Computed values

| compound | symmetry | functional | formation energy from the elements [eV atom⁻¹] |
|---|---|---|---|
| triclinic C12H16Cl2N2O | P-1 | r2SCAN+rVV10 | -0.22 |
| triclinic C15H7FO2 | P-1 | r2SCAN+rVV10 | -0.16 |
| hexagonal scandium ruthenium gallium germanide Sc3RuGa3Ge2 | P-62m | r2SCAN | -0.77 |
| orthorhombic intermetallic BaSrAg3 | Cmcm | r2SCAN | -0.28 |
| orthorhombic intermetallic La11Pd4Ag9 | Cmmm | r2SCAN | -0.45 |
| K2U2ZrS6 | C2/m | r2SCAN+rVV10 | -1.80 |
| tetragonal rhodium tin germanide Rh5SnGe | P4/mmm | r2SCAN | -0.27 |
| monoclinic barium actinium antimonide Ba3AcSb3 | Cc | r2SCAN+rVV10 | -1.39 |
| Fr2AgNiF6 | I4/mmm | r2SCAN+U | -2.29 |
| rhombohedral intermetallic La2Co3Ni | R-3m | r2SCAN | -0.05 |
| CaGa4S7 | Pmn21 | r2SCAN | -1.06 |
| triclinic C18H18AuN6NaO2S6 | P-1 | r2SCAN+rVV10 | -0.12 |
| monoclinic potassium cerium chloride K2CeCl8 | C2/m | r2SCAN+rVV10 | -1.91 |
| monoclinic intermetallic Fe3Pd6Al | P21/m | r2SCAN | -0.31 |
| triclinic Nb2P4O15 | P-1 | r2SCAN | -2.50 |
| orthorhombic strontium phosphide Sr5P9 | Fdd2 | r2SCAN | -0.97 |